Simulation summary

Task: estimate the optB86b-vdW result for vacancy-ordered double perovskite PdRb2Br6.
Answer: energy to give off solid Br 0.46 eV per Br atom